First-principles data

Within r2SCAN with a full core hole, an O atom (neighbours Ga at 1.86 Å (which has 4 O), Ga at 1.89 Å (4 O), Ga at 1.95 Å (3 O); 3.18 Å from the defect) at an O vacancy (charge 0; the missing O was bonded to 2 Ga and 1 Zn; nearest metals Zn at 1.6 Å, Ga at 1.7 Å, Ga at 2.4 Å, Ga at 3.1 Å and Ga at 3.2 Å) in amorphous gallium zinc oxide with an atomic Ga:Zn ratio of 2:1 (1 eV broadening, energy scale calibrated to ZnO's measured peak) (remark: such values missed their lab check; a learned potential made the glass) is found to have an oxygen K-edge photoabsorption onset (defined by σ reaching 0.25 Mb) of 532.64 eV, a centroid energy of the O K-edge absorption spectrum between 528 and 548 eV of 538.60 eV, a photon energy of the 1st of 2 absorption maxima at the oxygen K edge of 535.4 eV and an O K-edge absorption peak energy (2nd of 2 peaks) of 545.0 eV.